Simulation summary

* Sb2Te3, primary knock-on antimony atom, tetradymite structure, bonded to 6 Te, 140-atom cell at 0 K, at r2SCAN+rVV10's lattice, kicked about 3° off the line of one of its bonds, towards that neighbour, 3° from pointing at a bonded neighbour, 54° from the c axis, on a line that passes 0.1 Å from the Te atom 3.0 Å ahead, one trajectory after a recoil of 14.3 eV: r2SCAN molecular dynamics number of vacant Sb sites left 0.00, number of vacant Te sites left 1, number of atoms left out of place (interstitial, shifted or on another element's site) 2, number of atoms that took a like atom's site 0.00, final distance of the struck atom from its site 0.5 Å